First-principles data

At the r2SCAN meta-GGA level, a (11-20)-oriented AlMgB4 surface (P6/mmm) (9.1 Å film) shows a surface energy of 2.6 J/m².
According to DFT (PBEsol), InGaSbBi (I212121) has a volume of 33 Å³ per atom.
According to MS0, a boron substitutional on carbon in CdC2O4 (cadmium oxalate) (P21/c) (1 in 8) (remark: doubtful: it includes the strain energy of another functional's geometry) has a substitution energy of -0.5 eV.
At the DFT (PBEsol) level, a (10-10)-oriented SnFe5 surface (P-3m1) (10.6 Å film) shows a work function of 4.2 eV.